DFT results

PBEsol run on diffusion of Ag along the Cu(111)–Ti(0001) coincidence boundary, 4:3 interface supercell, azimuthal rotation 30°, misfit strain of -0.6% and -0.6% taken up by Ti (remark: the same calculation in r2SCAN missed its lab check; an idealized interface) finished: migration barrier of the pair of substitutional Ag and a vacancy on Cu sites (along [-101]) = 0.80 eV, migration barrier of the pair of substitutional Ag and a vacancy on Cu sites (along [1-21]) = 0.80 eV